Computed values

When the reaction CHC(O)CCO* → CHC(C)O* + CO* on Ir(100) is calculated with rev-vdW-DF2 (remark: this method missed its lab check), the activation barrier from the adsorbed reactant is 0.41 eV.
We ran r²SCAN on W in solid solution in elemental silver (Ag) (space group Fm-3m) (remark: this method missed its lab check on differences between solutes) and found that its equilibrium activation energy of diffusion by vacancies, from its most stable site is 1.91 eV.
When intact adsorbed GaMe2(OiPr) on α-cristobalite SiO2(101) with 4.9 single silanols per nm² (coverage 0.61 per nm²) is calculated with r2SCAN on r2SCAN+rVV10 geometries, the shift of the vacuum level by the adsorbate (relative to the adsorbate-free surface) is -0.39 eV.
We ran RPBE on rescaled r2SCAN geometries on an unsupported (101) film with a thickness of 0.66 nm, made of intermetallic Ru<sub>2</sub>Al<sub>3</sub> (space group I4/mmm) (11 atomic layers, both faces Al-terminated and cut 0.58 Å above the next Al layer, 300 K, current along [010]) (remark: not checked against measurements) and found that its ballistic conductance per width is 4.51 G₀/nm, its ballistic conductance per cross-sectional area is 0.522 ×10¹⁵ S/m², its ratio to the bulk's ballistic conductance per area is 1.09 and its ratio to the bulk's conductivity (at the same constant relaxation time) is 0.730.
We ran r²SCAN on a Ga atom (bonded to 5 O; 3.76 Å from the defect) at interstitial H (charge -1; as a hydroxyl; nearest metals Ga at 2.4 Å, Ga at 2.5 Å, Ga at 2.5 Å, In at 2.9 Å and Ga at 3.2 Å) in amorphous In-Ga oxide (In:Ga = 1:2) (remark: such values missed their lab check; a learned potential made the glass; metals trap two of the electrons, and in HSE06 such forms are almost never as stable as charge +1) and found that its quadrupole coupling C_Q of ⁷¹Ga is -11.7 MHz and its field-gradient asymmetry η is 0.84.
When a pair made of magnesium substituting for gallium and zinc substituting for gallium (Mg<sub>Ga</sub>–Zn<sub>Ga</sub>) in monoclinic gallium(III) oxide (charge -1, spin 1/2, on the Ga site with 4 O at a mean 1.84 Å and the Ga site with 6 O at a mean 2.00 Å, about C1 symmetry) is calculated with HSE, the net spin on all the Ga atoms is -0.01 electrons, the net spin on all the Mg atoms is 0.00 electrons, the net spin on all the O atoms is 1.01 electrons and the net spin on all the Zn atoms is 0.01 electrons.
We ran r²SCAN on beryllium substituting for gallium (Be<sub>Ga</sub>) in indium gallium zinc oxide (ZnInGaO<sub>4</sub>) (space group R3m) (ordered model, charge +1) and found that its on-site force constant of Be (softest direction) is 9.6 eV/Å², its on-site force constant of Be (intermediate direction) is 12.7 eV/Å² and its on-site force constant of Be (stiffest direction) is 15.4 eV/Å².
We ran HSE06 on r2SCAN geometries on an O atom (neighbours Zn at 1.85 Å (which has 3 O), Zn at 1.98 Å (5 O), In at 2.17 Å (4 O); 2.78 Å from the defect) at an O vacancy holding one H (charge 0; as H on metal; the missing O was bonded to 1 In, 1 Ga and 2 Zn; nearest metals Ga at 1.9 Å, Zn at 2.0 Å, Zn at 2.3 Å, In at 2.8 Å and Ga at 3.6 Å) in a-InGaZnO (In:Ga:Zn = 1:3:6) (remark: a learned potential made the glass; it may ionize in a larger cell; this form is never the stable one in HSE06) and found that its net s spin on the atom (in its PAW sphere) is 0.009 electrons and its net p spin on the atom (in its PAW sphere) is 0.054 electrons.
When polar o-HfO<sub>2</sub> with 6.25% of the cations replaced by Lu and 1.56% of the O sites left vacant as compensation ((001) film at -2% biaxial strain, one quasi-random Hf30Lu2O63 cell, lowest unconstrained path found for polarization reversal in 32 formula units) is calculated with r²SCAN (remark: not checked against measurements; the path passes a structure below both polar states), the switching barrier is 29.0 meV per formula unit.
We ran HSE06 on r2SCAN geometries on a Ga atom (bonded to 4 O; 2.93 Å from the defect) at interstitial H (charge -1; as H on metal; nearest metals Zn at 1.7 Å, In at 1.8 Å, Ga at 2.8 Å, Ga at 2.9 Å and Ga at 3.4 Å) in a-InGaZnO (In:Ga:Zn = 1:4:1) (remark: such values missed their lab check; a learned potential made the glass; usually not the lowest form at this charge; the sign means little, as η is near 1) and found that its quadrupole coupling C_Q of ⁷¹Ga is 18.1 MHz.
We ran HSE on polar orthorhombic (Pca21) HfO2 with Sc on 6.25% of the cation sites and H on 3.12% of the anion sites (stress-free, one quasi-random Hf30Sc2O62H2 cell) (remark: not checked against measurements) and found that its Hill bulk modulus is 215 GPa and its Hill shear modulus is 114 GPa.
We ran r2SCAN+rVV10 on the reaction Ta-N + NH3 → Ta-NH2 + H-N of one molecule with one Ta-N bond in amorphous Ta3N5 (at one 2.06 Å bond picked as typical, with the attacked Ta bonded to 5 N, and the leaving N to 4 Ta at angles of 100°, 112° and 134° to the bond, in the product) (remark: a learned potential made the glass; other bonds change too; the attacked bond doesn't fully break) and found that its Bader charge of the attacked Ta is 2.60 e, its Bader charge of the leaving N is -1.53 e, its Bader charge of the molecule's N is -1.48 e and its Bader charge of the transferred H is 0.38 e.
When the cleavage of the Ge–Ge bond in the Ge cluster model GeH<sub>2</sub>(GeH<sub>3</sub>)-GeH<sub>3</sub> by aqueous HF<sub>2</sub>⁻ (4 further explicit waters, etchant at 1 mol/L, direct path with no adduct) is calculated with ωB97M-V/C-PCM//B3LYP-D4 (remark: this method missed its lab check; rough, as its top isn't a saddle; ωB97M-V's barriers for Ge and SiGe are far above those from measured etch rates), the Gibbs energy barrier at 25 °C (largest rise from the reactants or any minimum reached first) is 144.0 kJ/mol and the log10 of the Eyring rate per bond in s⁻¹ (25 °C, 1 mol/L of etchant) is -12.4.
When layered hexagonal phase of ZnO with a beryllium cation fraction of 8.33%, constrained to stay flat (clamped to the wurtzite phase's (0001) plane at -1% biaxial strain, one quasi-random Zn44Be4O48 cell) is calculated with DFT-LDA (remark: not checked against measurements), the lattice constant a is 3.110 Å and the lattice constant c is 5.092 Å.
When a pair made of carbon substituting for aluminum and germanium substituting for aluminum (C<sub>Al</sub>–Ge<sub>Al</sub>) in alpha-aluminum oxide (space group R-3c) (charge +1, spin 1/2, about C3 symmetry, nucleus: Al with 6 O at 1.82 to 2.16 Å, 2.99 Å from the atom with the most spin, mean of 3 alike) is calculated with HSE (remark: the isotropic part lacks core polarization), the isotropic ²⁷Al hyperfine coupling a is 5.71 MHz and the axial ²⁷Al hyperfine coupling b (A∥ = a + 2b) is 1.17 MHz.
When an O atom (bonded to 4 In; 3.05 Å from the defect) at interstitial H (charge +1; as a hydroxyl; nearest metals In at 2.4 Å, In at 2.7 Å, In at 2.8 Å, In at 2.9 Å and In at 3.7 Å) in am-In<sub>2</sub>O<sub>3</sub> is calculated with r²SCAN (remark: such values missed their lab check; a learned potential made the glass), the quadrupole coupling C_Q of ¹⁷O is -4.07 MHz and the field-gradient asymmetry η is 0.53.
When nickel substituting for silicon (Ni<sub>Si</sub>) in beta-silicon carbide (3C polytype, charge -1, spin 3/2, about Td symmetry, nucleus: C with 3 Si at 1.85 Å and 1 Ni at 1.98 Å, 1.98 Å from the atom with the most spin, mean of 4 alike) is calculated with HSE, the isotropic ¹³C hyperfine coupling a is 16.8 MHz, the axial ¹³C hyperfine coupling b (A∥ = a + 2b) is 5.84 MHz, the net spin on the atom (in its Voronoi cell) is 0.208 electrons, the net s spin on the atom (in its PAW sphere) is 0.010 electrons and the net p spin on the atom (in its PAW sphere) is 0.104 electrons.
When H<sub>2</sub>O<sub>2</sub>* → OOH* + H* on Mo(110) precovered with 10.7 O/nm² (1.12 nm² cell) is calculated with harmonic transition-state theory on r2SCAN+rVV10//rev-vdW-DF2 (remark: the same calculation in rev-vdW-DF2 missed its lab check on clean surfaces' barriers; the layer rearranges into a lower form than its reference; a bond is so stretched that an adsorbate may be little more than its pieces; a pose with a barely broken bond is lower; includes a transfer of charge that depends on the cell, and is probably overstated; an adsorbed state may be short-lived; the layer has a lower arrangement that the search missed; only an estimate, as no saddle converged), the log10 of the backward rate constant in s⁻¹ (300 °C, per site at unit coverages) is -5.8.
When H in place of one Cu atom 3.6 Å below the Cu(100) surface (H sits at the side of the vacancy, whose formation is included) is calculated with rev-vdW-DF2 (remark: this method missed its lab check on pure metals), the substitution energy (H taken from gaseous ½ H2, Cu returned to solid Cu) is 1.31 eV and the segregation energy (from the like site 5.4 Å deep, negative if this site is favored) is 0.03 eV.
When a surface Ti atom (bonded to 8 Si, and to F of the adsorbate; level with the adsorbate-free surface's top heavy atom) beside intact adsorbed octafluorocyclobutane on pristine (001) facet of C54-type TiSi<sub>2</sub> (coverage 0.64 per nm²) is calculated with r2SCAN ΔSCF on r2SCAN+rVV10 geometries (remark: its lab check passed, but had no case like this; the thin slab distorts; the surface is metastable, as it has a lower form; its calibration, in a metal, may not carry over; at best metastable, as a reacted form is lower), the core-level Ti 2p3/2 binding energy (from the Fermi level, calibrated to one measured line) is 453.84 eV.
When SiCl<sub>3</sub>F adsorbed on the Si/Ti-terminated Ti<sub>5</sub>Si<sub>3</sub>(0001) surface is calculated with detailed balance with unit sticking on r2SCAN+rVV10//rev-vdW-DF2 (remark: the same calculation in rev-vdW-DF2 missed its lab check on binding energies; run without spin, with rev-vdW-DF2's change with spin added; the program warned about an electronic state), the log10 of the desorption rate constant in s⁻¹ (200 °C) is -8.2, the log10 of the desorption rate constant in s⁻¹ (300 °C) is -4.0 and the log10 of the desorption rate constant in s⁻¹ (400 °C) is -1.0.
We ran r2SCAN ΔSCF on antisite aluminum on the nitrogen sublattice (Al<sub>N</sub>) in aluminum nitride (AlN) (charge +4, atom: Al with 4 N at 2.05 to 2.14 Å and 5 Al at 2.45 to 2.49 Å, part of the defect) (remark: such values missed their lab check, which had only other elements; metastable, as the same atoms form a lower defect) and found that its core-level Al 2p binding-energy shift (relative to the perfect crystal) is 3.14 eV, its initial-state part of the Al 2p shift (relative to the perfect crystal) is 3.82 eV and its final-state (screening) part of the Al 2p shift (relative to the perfect crystal) is -0.68 eV.
We ran HSE on the N_O defect in a-Ga-Zn-O (Ga/Zn = 1/1) (remark: a learned potential made the glass; not checked against measurements, and a related check on crystals missed) and found that its standard deviation over sites of the reaction energy of filling the O vacancy (from ½N2, charge 0 when empty and -1 when filled, Fermi level at the conduction band minimum) is 0.58 eV and its standard deviation over sites of the reaction energy of filling the O vacancy (from ½N2, charge +2 when empty and -1 when filled, Fermi level at the conduction band minimum) is 0.81 eV.
We ran transition-state theory with Eckart tunneling on CCSD(T)//ωB97X-D3(BJ) on the gas-phase ligand exchange AlH(C2H5)2 + SiH4 → AlH2(C2H5) + SiH3CH2CH3 (remark: not checked against measurements) and found that its log10 of the rate constant in cm³ molecule⁻¹ s⁻¹ (100 °C, high-pressure limit) is -27.6, its log10 of the rate constant in cm³ molecule⁻¹ s⁻¹ (200 °C, high-pressure limit) is -24.8, its log10 of the rate constant in cm³ molecule⁻¹ s⁻¹ (300 °C, high-pressure limit) is -22.9 and its log10 of the rate constant in cm³ molecule⁻¹ s⁻¹ (400 °C, high-pressure limit) is -21.5.
We ran optB88-vdW//rev-vdW-DF2 on scission of Al(CH<sub>3</sub>)<sub>3</sub>Cl* into Al(CH<sub>3</sub>)<sub>2</sub>Cl* and CH<sub>3</sub>* on Al-terminated ZrAl<sub>3</sub> (110) in the D0₂₃ (ZrAl3-type) structure (remark: this method puts whole depositions too far uphill) and found that its reaction energy (each species adsorbed separately) is -0.58 eV.
When an O atom (bonded to 2 In and 1 Ga; 3.06 Å from the defect) at an O vacancy holding one H (charge -1; as H on metal; the missing O was bonded to 2 In, 1 Ga and 1 Zn; nearest metals Ga at 2.1 Å, In at 2.1 Å, Zn at 2.5 Å, In at 2.5 Å and In at 3.6 Å) in a-InGaZnO (In:Ga:Zn = 3:2:1) is calculated with r²SCAN (remark: not checked against measurements; a learned potential made the glass; metals trap two of the electrons, and in HSE06 such forms are almost never as stable as charge +1; includes a lasting rearrangement of the glass; without the cell's charged background, about 0.2 eV higher per unit of positive charge; with the core hole its sign may differ), the initial-state O 1s binding-energy shift (relative to its element's mean in the defect-free film) is 0.10 eV and the initial-state O 1s binding-energy shift (relative to the same atom without the defect) is -0.25 eV.
When Cu at the Σ5 (001) twist GB in fcc Al (one solute atom per 0.80 nm²) is calculated with r²SCAN (remark: only its sign was checked against measurements), the Rice-Wang change in the work of separation per solute atom (negative if embrittling) (solute at its most stable site on either fracture surface) is 0.31 eV and the change in the work of separation per area (solute at its most stable site on either fracture surface) is 0.06 J/m².
We ran rev-vdW-DF2 on adsorbed NH<sub>2</sub> on Me-amd-precovered (2.5 nm⁻²) Rh(111) (1.57 nm² cell, Me-amd: N,N'-dimethylacetamidinate) (remark: this method missed its lab check on clean surfaces; the clean surface's cell may differ in width) and found that its change in adsorption energy from the clean surface (positive if weaker) is 0.14 eV.
When an O atom (neighbours Zn at 1.89 Å (which has 2 O), Zn at 1.92 Å (4 O), Zn at 1.95 Å (4 O); 2.8 Å from the defect) at an O vacancy (charge 0; the missing O was bonded to 4 Zn; nearest metals Zn at 1.4 Å, Zn at 1.4 Å, Zn at 1.7 Å, Zn at 3.1 Å and Zn at 3.4 Å) in a-GaZnO (Ga:Zn = 1:2) is calculated with HSE06 on r2SCAN geometries (remark: such values missed their lab check; a learned potential made the glass; the sign means little, as η is near 1), the quadrupole coupling C_Q of ¹⁷O is 4.37 MHz and the field-gradient asymmetry η is 0.92.
We ran harmonic transition-state theory on optB88-vdW//rev-vdW-DF2 on the reaction Ni(acac)2* + H* → Ni(acac)* + Hacac* on Al-terminated NiAl(100) (Hacac: acetylacetone (enol), acac: acetylacetonate) (remark: the same calculation in rev-vdW-DF2 missed its lab check on barriers; the path may rise further; an H atom lies under the surface at this top, so a lower path may exist; the barrier may be far too high, as the path may not begin at the reactant's lowest pose; only an estimate, as no saddle converged) and found that its log10 of the forward rate constant in s⁻¹ (200 °C, per site at unit coverages) is -16.1, its log10 of the forward rate constant in s⁻¹ (300 °C, per site at unit coverages) is -11.0, its log10 of the forward rate constant in s⁻¹ (400 °C, per site at unit coverages) is -7.3 and its log10 of the backward rate constant in s⁻¹ (300 °C, per site at unit coverages) is -9.0.
We ran r2SCAN+rVV10 on one H2 molecule in La<sub>2</sub>Si<sub>2</sub>O<sub>7</sub> in non-crystalline form (at one cell's bottleneck, in a ring of 3 La, 1 Si and 4 O atoms, centred 1.73 Å from the nearest atom of the undisturbed glass, closest contact H to O 1.99 Å, at the transition state) (remark: a learned potential made the glass; bonds of the glass change; a lower path may be missing) and found that its harmonic wavenumber of the guest with the glass held still (highest mode) is 4180 cm-1, its harmonic wavenumber of the guest with the glass held still (2nd highest mode) is 880 cm-1, its harmonic wavenumber of the guest with the glass held still (3rd highest mode) is 750 cm-1, its harmonic wavenumber of the guest with the glass held still (4th highest mode) is 660 cm-1 and its harmonic wavenumber of the guest with the glass held still (5th highest mode) is 540 cm-1.
When an unsupported (111) nanosheet comprising 3 cationic layers of orthorhombic Pca21-HfO<sub>2</sub> (polar axis c, with 4 × (O replaced by 2 F) on each face per 45 Å² cell) is calculated with r2SCAN+rVV10 (remark: not checked against measurements; it may have no barrier to the lower form; only metastable; the k-mesh can miss a band edge), the ionisation energy (polarization's positive face) is 9.56 eV, the ionisation energy (polarization's negative face) is 10.20 eV, the electron affinity (polarization's positive face) is 4.32 eV, the electron affinity (polarization's negative face) is 4.96 eV and the theoretical band gap (counting any surface states) is 5.24 eV.